An As substitutional on Sb (site 4 of 5) in orthorhombic Ga3Al3PSb5 (No. 25) (substitution level 1/10) was studied in hybrid DFT (HSE06), where its computed largest energy gap near the Fermi level equals 1.073 eV and its computed energy gap between occupied and unoccupied states equals 1.073 eV.
rhombohedral NbAl8 (No. 160) (well-separated dopants) was studied in LAK, where its density of states N(E) averaged over approximately EF ± 0.4 eV equals 0.380 states/eV per atom.
Within BLYP, orthorhombic V5B2Ge (No. 69) is found to have a density of states N(E) averaged over approximately EF ± 0.4 eV of 0.511 states/eV per atom.
A neutral Si vacancy (site 5 of 5) in SnSi5C4Ge2 (Pmm2) (48-atom cell) was studied in DFT (r2SCAN), where its largest host-atom relaxation distance equals 1.888 Å.
The (110) surface of MgCd2Te3 (Cmc21) (4.5 Å film) was studied in DFT (r2SCAN), where its valence band maximum below the vacuum level equals 5.99 eV.
Within r²SCAN+SOC, Y2GaTe (R-3m) is found to have a density of states N(E) averaged over approximately EF ± 0.4 eV of 0.438 states/eV per atom.
The (110) surface of orthorhombic NbMoPt4 (No. 47) (4.5-Å-thick slab) was studied in DFT (r2SCAN), where its surface formation energy equals 1.92 J/m^2.
Within r²SCAN-L, the (001) surface of rock-salt GaTe (No. 225) (8.7-Å-thick slab) is found to have a density of states N(E) averaged over approximately EF ± 0.2 eV of 0.402 states/eV per atom.
Within hybrid DFT (HSE06), triclinic Cd3HgSeTe3 (No. 1) is found to have a computed largest energy gap near the Fermi level of 0.794 eV and a computed energy gap between occupied and unoccupied states of 0.794 eV.
The (010) surface of rhombohedral ordered AlAs0.5Sb0.5 (No. 166) (5.7-Å-thick slab) was studied in BEEF-vdW, where its work function Φ equals 4.22 eV.
The (001) surface of C54 TiGe2 (No. 70) (8.7-Å-thick slab) was studied in WC (remark: doubtful: it includes the strain energy of another functional's geometry), where its surface formation energy equals 1.73 J/m^2.
AlB2-type CrB2 was studied in DFT (PBEsol), where its magnetization M equals 0.22 μB/atom.
Within DFT (r2SCAN), a neutral native Y interstitial in orthorhombic Y4Sb3S (No. 65) (simulation box of 32 atoms) is found to have a largest host-atom relaxation distance of 1.441 Å.
tetragonal In2Ag12AlGa (No. 139) was studied in MS-PBEl, where its density of states N(E) averaged over approximately EF ± 0.4 eV equals 0.293 states/eV per atom and its ΔH_mix relative to InAg6Al (P4/mmm) and InAg6Ga (P4/mmm) equals 0.943 meV atom⁻¹.
The (010) surface of orthorhombic Ag7Zn2Ga2 (No. 44) (17.6-Å-thick slab) was studied in DFT (r2SCAN), where its surface formation energy equals 0.88 J/m^2.
Within r²SCAN+SOC, a neutral Bi-on-As antisite in tetragonal Pd5BiAs (No. 123) (simulation box of 28 atoms) is found to have a density of states N(E) averaged over approximately EF ± 0.4 eV of 0.500 states/eV per atom.
monoclinic Au5Sn (No. 12) was studied in TPSS, where its density of states N(E) averaged over approximately EF ± 0.4 eV equals 0.289 states/eV per atom.
A (001) slab of Ca2ScO3 (film thickness ~10 Å, {110}-oriented with respect to the parent cubic axes, Mg in place of the outermost Ca) was studied in HSE12s, where its work function Φ equals 4.09 eV.
The (010) surface of orthorhombic BaTeI (No. 71) (13.0-Å-thick slab) was studied in hybrid DFT (HSE06), where its mean nearest-neighbor separation equals 3.228 Å, its geometric slab thickness excluding atomic radii equals 12.64 Å and its shortest interatomic distance equals 2.766 Å.
Within optB88-vdW, a neutral Ta vacancy in CaTaGe (P4/nmm) (24-atom cell) is found to have a density of states N(E) averaged over approximately EF ± 0.4 eV of 0.699 states/eV per atom.
Within DFT (PBEsol), the (11-20) surface of hexagonal CsZnAs (No. 187) (8.4-Å-thick slab) is found to have a surface formation energy of 0.35 J/m^2.
Within Stillinger-Weber (force field), monoclinic HgZn2STeSe (No. 8) is found to have an incompressibility of 70 GPa.
The (10-10) surface of hexagonal URhIn (No. 189) (12.3-Å-thick slab) was studied in hybrid DFT (HSE06), where its density of states N(E) averaged over approximately EF ± 0.2 eV equals 0.533 states/eV per atom, its spin polarization ratio near the Fermi energy equals -0.67 % and its largest local magnetic moment (spin contribution) equals 2.210 μB.
A Re substitutional on Ti in hexagonal Ti3Se4 (No. 176) (substitution level 1/12) was studied in hybrid DFT (HSE06) (remark: doubtful: it includes the strain energy of another functional's geometry), where its substitution energy equals 2.89 eV.
Within HSEsol, CaMgRu2O6 (P312) (remark: not the ground state; doubtful) is found to have a computed bandgap energy of 0.70 eV.
Within mBEEF, a neutral In vacancy in cubic Ni6In2N (No. 225) (supercell size: 36 atoms, reference: pure elements) (remark: doubtful: it includes the strain energy of another functional's geometry) is found to have an E_f of 2.17 eV.
The (100) surface of triclinic Rh2Pd13 (No. 2) (9.0-Å-thick slab) was studied in DFT (r2SCAN), where its surface formation energy equals 1.90 J/m^2.
Within DFT (r2SCAN), the (11-20) surface of Sr2FeAuO6 (R-3) (8.4 Å film) (remark: not the ground state) is found to have a work function Φ of 5.77 eV.
Within hybrid DFT (HSE06), a neutral Ba vacancy in rhombohedral Ba6Ga5O (No. 167) (simulation box of 24 atoms) (remark: doubtful: the average over energy may be far from the value at the Fermi level itself, and can even change the other way) is found to have a density of states N(E) averaged over approximately EF ± 0.4 eV of 0.372 states/eV per atom.
A neutral Al vacancy in tetragonal TiAl2 (No. 139) (simulation box of 27 atoms) was studied in rSCAN, where its density of states N(E) averaged over approximately EF ± 0.4 eV equals 0.632 states/eV per atom.
Within MS-PBEl, a neutral Pt vacancy (5-fold site) in tetragonal Y2Pt3AuGa4 (No. 115) (supercell size: 30 atoms, reference: pure elements) (remark: doubtful: it includes the strain energy of another functional's geometry) is found to have an E_f of 2.41 eV.
An As substitutional on N (site 2 of 3) in trigonal ScIn5N6 (No. 157) (substitution level 1/18) was studied in DFT (PBEsol), where its computed largest energy gap near the Fermi level equals 0.352 eV and its computed energy gap between occupied and unoccupied states equals 0.352 eV.